| Formula | Symmetry | Case | Theory | Result |
|---|---|---|---|---|
| vacancy-ordered double perovskite K₂SnBr₆ | Fm3̄m, cubic | - | DFT (PBE) | Poisson's ratio (Hill average) 0.293; longitudinal speed of sound in a polycrystal 2.288 km/s; transverse speed of sound in a polycrystal 1.238 km/s; elastic Debye temperature 124.9 K |
| rhombohedral ScIn₂GaO₆ | R3, rhombohedral | ε_biax = +3% in the (0001) plane | DFT (r2SCAN) | calculated smallest direct gap 2.540 eV |
| rhombohedral RhCo | R3̄m, rhombohedral | ε_biax = -3% in the (0001) plane | CHGNet 0.3.0 (machine-learned potential) | volume 12.4 Å³/atom |
| tetragonal LaReSbBi | I4/mmm, tetragonal | - | DFT (PBEsol) | density 10.91 g/cm³; mean distance to the nearest neighbour 2.979 Å; lattice constant a 4.415 Å; lattice constant c 20.49 Å; mean distance from the La site to its 12 nearest neighbours 3.348 Å |